DFT results

| formula | symmetry | system | theory | specific surface energy [J/m^2] |
|---|---|---|---|---|
| (101)-oriented tetragonal Zr₂Si surface | I4/mcm | - | r²SCAN | 2.10 |
| (10-10)-oriented C40 TiSi₂ surface | P6₂22 | - | GGA-PBEsol | 2.11 |
| (010)-oriented orthorhombic Y₃Co₂Ga₉ surface | Immm | - | r²SCAN | 1.34 |
| (01-12)-oriented trigonal Ti₃NbAl₂ surface | P-3m1 | - | r²SCAN | 2.23 |
| (102)-oriented orthorhombic CaPtAl surface | Pnma | - | r²SCAN | 1.06 |
| UTi3Tc4 | Pmmm | (112) surface | r²SCAN | 2.23 |
| (211)-oriented cubic Dy₄Cu₃Ga surface | Im-3m | - | r²SCAN | 1.27 |
| (131)-oriented orthorhombic Sc₂WRu₃ surface | Cmmm | - | r²SCAN | 2.35 |
| (01-15)-oriented rhombohedral Zr₂NiAl₃ surface | R-3m | - | r²SCAN+rVV10 | 2.22 |
| (10-1)-oriented monoclinic Cd₂Ge₂As₃P surface | C2 | - | r²SCAN | 0.73 |
| (201)-oriented tetragonal Ti₂ReB₂ surface | P4/mbm | - | r²SCAN | 3.39 |
| (130)-oriented orthorhombic TaWB surface | Cmcm | - | r²SCAN | 4.04 |